{"formula": "Ti3AlC2", "sg": "P63/mmc", "xc": "r2SCAN0", "mean atomic volume [A^3/atom]": 12.4}
{"formula": "cubic BP", "case": "structure from r2SCAN relaxation", "xc": "DD-RSH-CAM", "calculated E_g [eV]": 1.95, "experiment": "band gap 2.0 eV (adamantine, 300 K)"}